r²SCAN run on InPdSr in #157, neutral vacant Sr site, 27-atom cell, from the pure elements finished: defect formation energy = 2.6 eV
DFT-LDA run on Au₂Rh₂Sr₄CN in #139 (remark: doubtful: it includes the strain energy of another functional's geometry) finished: energy of mixing from Sr2RhAuN and Sr2RhAuC in the P4/mmm structure = -28.70 meV/atom
HSE run on MoN (molybdenum mononitride) in #156, S substitutional on N, 1 in 18 finished: density of states within about 0.4 eV of the Fermi level = 0.405 states/eV per atom
HSE run on Cr₃V₃Ge₂ (10-10) surface in #155, 9.4 Å film finished: calculated band gap = 0.0 eV
rSCAN run on MoMg₃O₆ in #148, Ta substitutional on Mo (site 1 of 2), 1 in 4 finished: calculated widest gap near the Fermi level = 2.897 eV, calculated gap between filled and empty levels = 0.000 eV
PBEsol+DMFT run on NbTe₂ (niobium(IV) telluride) in #187, two-dimensional crystal, 2 layers finished: largest lasting moment of a d shell in the paramagnet = 0.312 μB, largest instantaneous moment of a d shell = 1.762 μB, mass enhancement of the quasiparticles = 1.213
DFT-LDA run on Ti2GaC MAX phase in P63/mmc, (10-10) surface, 7.9 Å film (remark: doubtful) finished: density of states within about 0.2 eV of the Fermi level = 0.674 states/eV per atom
PBEsol+D3(BJ) run on AgMgBa (100) surface in #139, 11.8 Å film finished: density of states within about 0.2 eV of the Fermi level = 0.723 states/eV per atom
DFT-LDA run on Al₃AuY₃Si₂ in #189 finished: density of states within about 0.2 eV of the Fermi level = 0.515 states/eV per atom
GGA-PBEsol run on Ti₂LaKO₆ in #123, N substitutional on O (site 3 of 3), 1 in 24 finished: substitution energy = 5.4 eV
HSE run on Bi₂AuPd₃Sb₆ in #148, Pb substitutional on Bi, 1 in 8 finished: density of states within about 0.4 eV of the Fermi level = 0.351 states/eV per atom
GGA-PBEsol run on BiPd₃ in #51 finished: energy of formation = -0.3 eV/atom
DFT-LDA run on Nb₂ScYO₈ in #82 finished: calculated band gap = 3.5 eV
PBEsol+DMFT run on Al₂Ni₂Se₅ in #164 (remark: not the ground state) finished: calculated band gap = 0.0 eV
HSE run on ScGa₄InN₆ in #25 finished: volume = 12 Å³/atom
GGA-PBEsol run on Sn₄Co (010) surface in #68, 5.7 Å film (remark: doubtful) finished: density of states within about 0.2 eV of the Fermi level = 0.652 states/eV per atom